Calculated properties

Within optB88-vdW, stannite copper manganese tin selenide (+2% biaxial (001) strain at constant perpendicular cell length) is found to have a density of states within about 0.2 eV of the Fermi energy of 0.135 states/eV per atom, a spin polarisation of the electronic states near the Fermi level of 19.22 % and a maximum spin magnetic moment on a single atom of 4.157 Bohr magnetons.

ruthenium iridium silicide (RuIr2Si2) [P-3m1, trigonal] was studied in DFT (r2SCAN), where its density of states within about 0.2 eV of the Fermi energy equals 0.509 states/eV per atom, its intraband plasma frequency ω_p (isotropic average) equals 6.277 eV, its Drude plasma frequency for light polarized in the basal plane equals 6.772 eV, its c-axis Drude plasma frequency equals 5.148 eV, its orientationally averaged ρλ figure of merit equals 9.307 10⁻¹⁶ Ω m² and its product of resistivity and electron mean free path in the ab plane equals 8.265 10⁻¹⁶ Ω m².

tantalum palladium phosphide (TaPd2P2) [P-3m1, trigonal] was studied in HSEsol, where its density of states within about 0.2 eV of the Fermi energy equals 0.318 states/eV per atom.

hafnium cobalt germanide (HfCoGe2) [P4/nmm, tetragonal] (+1.5% (110) biaxial strain) was studied in DFT (r2SCAN), where its density of states within about 0.2 eV of the Fermi energy equals 0.430 states/eV per atom, its strain-induced change in total energy equals 6.548 meV per atom and its mean in-plane stress σ_∥ (positive = tensile) equals 4.361 GPa.